First-principles data

compound  space group  theory  remark  result  observed
Sn1 Ta8  R3̄  r2SCAN  -  mass per unit volume 15.70 g/cm³; formation energy ΔE_cp relative to the most competing phases 64 meV per atom; E_coh 7.45 eV atom⁻¹; electronic DOS g(E_F) 1.24 per eV per atom  -
interface between BaIr and amorphous Al₂O₃  -  r2SCAN  a learned potential made the glass; this method failed a lab check: effective work function on HfO₂  effective gate work function φ_m,eff 3.45 eV  -
InP–InP₀.₁₂₅As₀.₈₇₅ heterointerface, pseudomorphic on InP(001)  -  HSE06+SOC  -  conduction band offset (InP0.125As0.875 relative to InP) -0.408 eV; valence band offset (InP relative to InP0.125As0.875) -0.529 eV; calculated band gap of InP 1.38 eV; calculated band gap of InP0.125As0.875 0.447 eV  -
rock salt-structured MgO(001)/Pb(001) interface  -  r2SCAN+rVV10  -  interfacial separation 3.32 Å  -
fcc Al(111)/perovskite YCrO₃(001) junction  -  r2SCAN+rVV10  -  smallest cross-interface atomic separation 1.80 Å; interfacial dipole 0.763 eV  -
rhombohedral MnTiO₃(0001)/orthorhombic OsP₂(010) interface  -  r2SCAN+rVV10 with HSE06 band edges  -  valence band offset (MnTiO₃ relative to OsP₂) 0.227 eV; conduction band offset (MnTiO₃ relative to OsP₂) 2.21 eV  -
cubic Ir(110)/cubic Cu₃TaS₄(110) junction  -  r2SCAN+rVV10  this method failed a lab check: work of separation  work of interfacial separation 2.28 J/m2  -
hexagonal K₃As(0001)/cubic GaAs(110) interface  -  r2SCAN+rVV10 with HSE06 band edges  -  valence band offset (K₃As relative to GaAs) 0.911 eV; conduction band offset (K₃As relative to GaAs) 0.334 eV  -
Pm-3m CsBr(110) on P21/c As2Se3(010)  -  r2SCAN+rVV10 with HSE06 band edges  -  valence band offset (CsBr relative to As₂Se₃) -0.864 eV; conduction band offset (CsBr relative to As₂Se₃) 2.74 eV  -
rhombohedral KLaS₂(101̄4)/cubic SrTiO₃(100) interface  -  r2SCAN+rVV10 with HSE06 band edges  -  valence band offset (KLaS₂ relative to SrTiO₃) 1.36 eV; conduction band offset (KLaS₂ relative to SrTiO₃) 1.47 eV  -
C1 Hf8 N4  R3̄m  r2SCAN  -  shear modulus of elasticity 104 GPa; modulus of elasticity in tension 267 GPa  -
rhombohedral RbNdO₂(101̄4)/cubic Si(110) junction  -  r2SCAN+rVV10  -  work of interfacial separation 0.945 J/m2; smallest cross-interface atomic separation 1.62 Å; interfacial dipole -2.52 eV  -
fcc Cu(100)/half-Heusler VFeSb(100) junction  -  r2SCAN+rVV10  -  smallest cross-interface atomic separation 2.37 Å; interfacial dipole 0.773 eV  -
MoSe2 on SnS  -  r2SCAN+rVV10  -  interlayer binding energy 19.6 meV Å⁻²; interlayer spacing 3.38 Å; interfacial dipole 0.0728 eV  -
KSb₀.₅Nb₀.₅O₃–SrSnO₃ heterointerface, pseudomorphic on KNbO₃(001)  -  a dielectric-dependent hybrid+SOC  -  valence band offset (KSb0.5Nb0.5O3 relative to SrSnO3) 0.273 eV; calculated band gap of KSb0.5Nb0.5O3 4.42 eV; calculated band gap of SrSnO₃ 4.49 eV  -
1L-WSSe (Se side down)/Cd(0001)  -  r2SCAN+rVV10 with HSE06 band edges  this method failed a lab check: a barrier's change between two contacts, against spectra  n-type Schottky barrier 0.649 eV; p-type Schottky barrier 1.28 eV  -
cubic CrN(100)/tetragonal ZnSiAs₂(101) interface  -  r2SCAN+rVV10 with HSE06 band edges  -  valence band offset (CrN relative to ZnSiAs₂) -0.247 eV; conduction band offset (CrN relative to ZnSiAs₂) -0.322 eV  -
tetragonal Cu₂S(102)/hexagonal CdS(101̄0) interface  -  r2SCAN+rVV10 with HSE06 band edges  -  valence band offset (Cu₂S relative to CdS) 1.29 eV; conduction band offset (Cu₂S relative to CdS) 0.416 eV  the interface of CdS with Cu2S: conduction band offset 0.35 eV (Cu2S's edge is the higher, approximate, single crystal CdS)
hexagonal perovskite Ba₅Ta₄O₁₅(0001)/hexagonal MoSe₂(0001) junction  -  r2SCAN+rVV10  -  work of interfacial separation 0.383 J/m2; smallest cross-interface atomic separation 3.47 Å; interfacial dipole -0.419 eV  -
bilayer NbNi2Te3  -  r2SCAN+rVV10  this method failed a lab check: work of separation  interlayer separation energy 0.356 J/m2  -
P63/mmc SrIn2P2(0001) on P21 HfZrO4(001) [ferroelectric hafnia (100)]  -  r2SCAN+rVV10  -  work of interfacial separation 1.01 J/m2; smallest cross-interface atomic separation 2.19 Å; interfacial dipole -0.306 eV  -
rhombohedral Ti₂O₃(011̄2)/orthorhombic Gd₃NbO₇(010) junction  -  r2SCAN+rVV10  this method failed a lab check: work of separation  work of interfacial separation 1.25 J/m2  -
tetragonal NaMgAs(001)/rhombohedral CsGeI₃(112̄0) junction  -  r2SCAN+rVV10  -  work of interfacial separation 0.169 J/m2; smallest cross-interface atomic separation 2.98 Å; interfacial dipole -1.07 eV  -
Ba3Ga4O9  P-1  HSE06 with spin-orbit coupling where it matters, over all directions  -  electron effective mass m* 0.39 m_e  -